First-principles data

uncovered (111) face of CoSi2 with a terminal silicon–cobalt–silicon trilayer, surface Co atom (bonded to 7 Si, and to C of the adsorbate; 0.5 Å below the adsorbate-free surface's top heavy atom) beside reacted CF2 (split into CF (on Co and Si) and F (on Si)), coverage 0.91 per nm² by r2SCAN+rVV10 (remark: other products may be lower) -> minimum bond distance r_min(Co–Si) 2.29 Å, max. Co-Si bond distance 2.49 Å, surface–adsorbate Co–C bond length 2.04 Å